compound  space group  system  theory  remark  result
Ti5NbCo6  Immm  -  MACE-MPA-0 (machine-learned potential)  -  Voigt–Reuss–Hill shear modulus 49.34 GPa; Young's modulus (Voigt–Reuss–Hill average) 134.5 GPa; ν$_{H}$ 0.363; polycrystalline longitudinal elastic wave velocity v$_{l}$ 5.675 km s⁻¹; speed of sound (shear waves, polycrystal) 2.634 km s⁻¹; elastic-constant Debye temperature T$_{D}$ 372.4 K
InNbO4  P2/c  Pd substituting for In, 1 in 4  DFT (LDA)  -  net spin magnetisation per cell 1 μ_B; maximum atom-resolved spin moment 0.479 μ_B
Ti10FeSb5  C2  neutral Sb vacancy (next to 2 Fe and 8 Ti), 32-atom cell  DFT-PBEsol  doubtful  net spin magnetisation per cell 0.000 μ_B
Mo$_{6}$TaW$_{5}$(001)  #71  20.1 Å film  DFT-HSE06  doubtful: it includes the strain energy of another functional's geometry  γ$_{surf}$ 3.5 J m-2
AgBaF$_{5}$(010)  #2  13.5 Å film  r2SCAN+D3(BJ)-ATM  -  electron affinity 6.6 eV
CdO  P63/mmc  (10-11) surface, 8.2 Å film  DFT-PBEsol  -  ionization potential 6.0 eV
AuC$_{2}$Na(110)  #123  5.3 Å film  DFT-r2SCAN  -  γ$_{surf}$ 0.2 J m-2
IrNi$_{3}$Ru$_{4}$  #10  -  PET-OMat-S (machine-learned potential)  -  volume per atom 13 A^3/atom
beta-CoHO$_{2}$(10$\bar{1}$0)  -  6.6 Å film  DFT-r2SCAN  -  electron work function 5.1 eV
CoIrTa$_{10}$  #12  -  SevenNet-l3i5 (machine-learned potential)  -  bulk modulus B 209 GPa
AlIr$_{2}$Mg$_{2}$(100)  #71  3.9 Å film  DFT-r2SCAN  -  calculated bandgap 0.0 eV
Ga5AlN4As2  Cm  P substituting for N (site 2 of 4), 1 in 12  DFT-r2SCAN  -  substitutional energy -0.3 eV
Cu$_{3}$S$_{2}$Sc$_{3}$Se$_{4}$  #8  -  vdW-DF2  -  volume per atom 22 A^3/atom
CdSbO2Cl  P21/m  (110) surface, 6.6 Å film  DFT-HSE06  -  mean nearest-neighbor separation 2.149 angstrom; z$_{max}$ − z$_{min}$ of the slab's atomic positions 5.699 angstrom; smallest interatomic separation 1.956 angstrom
Rh$_{4}$SbZn$_{3}$(100)  #139  4.3 Å film  r2SCAN+D3(BJ)  -  electron work function 4.7 eV
Al$_{3}$Pt$_{2}$  #164  In dopant on a Pt site (InPt), 5.56% In  DFT-PBEsol  -  average DOS within approximately ±0.4 eV of the Fermi level 0.169 states/eV per atom